glassy InGaZnO4, Ga atom (bonded to 4 O at 1.85 to 1.94 Å), defect-free, melt-quenched sample 1 by DFT (r2SCAN) (remark: such values missed their lab check; a learned potential made the glass) -> ⁷¹Ga QCC (C_Q) 22.8 MHz, quadrupolar asymmetry parameter ηQ 0.51